We ran r2SCAN with semicore states on an O atom (bonded to 1 In and 2 Ga at 1.85 to 2.19 Å) in amorphous InGaZnO4 (defect-free, quenched sample 3) (remark: such values missed their lab check; a learned potential made the glass) and found that its quadrupole coupling C_Q of ¹⁷O is 4.14 MHz.